First-principles data

Crystal & System & Theory & Remark & (0/-1) charge transition level above the VBM of orthorhombic HfO2 [eV] & (0/-1) transition level below the conduction band minimum of orthorhombic HfO2 [eV] & Et − Ev (0/-1), a-SiO2 [eV] & EC − Et (0/-1, a-SiO2) [eV] \\
\hline
H_i near the o-HfO2(100)/a-SiO2 interface & host a-SiO2, depth from interface 2: 2.8 Å, bonded neighbors: 1 O at q = +1, 1 Hf and 1 Si at q = -1 & HSE & one site in one model; a metastable level; its depth differs with its charge; this method missed its lab check & 2.37 & 3.66 & 2.84 & 4.63 \\